| Formula | System | Functional | Remark | Result |
|---|---|---|---|---|
| Cl-terminated Si(100)-(2×1), one Cl per dimer atom | etch step (*Ge)SiCl3 + Cl(g) → *Ge• + SiCl4(g) (Cl• breaking the last Si-Ge back bond, from the Si side; once the site has reacted with 2 Cl2; Ge in place of two of the site's Si neighbours), 1.18 nm² supercell | HSE06-D3(BJ)//r2SCAN+rVV10 with a CCSD(T) cluster correction | this method missed its lab check on barriers; includes the strain of a crowded layer; semilocal DFT tends to lower or remove radicals' barriers | activation barrier relative to the adsorbed state 0.58 eV |
| α-cristobalite SiO2(101) with 4.9 single silanols per nm² | etch step (*CH2)(*O)2SiF + HF(g) + HF(g) → (*CH2)(*O)SiF2 + *OH + HF(g) (HF breaking the Si-O back bond, with a second HF as the proton's relay; CH2 in place of one of the site's O neighbours), 1.63 nm² cell | HSE06-D3(BJ)//r2SCAN+rVV10 with a ωB97M-V cluster correction | r2SCAN+rVV10 missed its lab check on barriers; a higher saddle may lie on the way | activation barrier relative to the adsorbed reactants 1.85 eV; transition-state energy relative to the separated reactants 0.58 eV; backward barrier from the surface-bound products 0.91 eV |